First-principles data

With PBE, we obtain for BaZnAsF in P4/nmm (remark: doubtful: the gap is so narrow that the bands may be inverted) a conduction-band effective mass of 0.21 mₑ.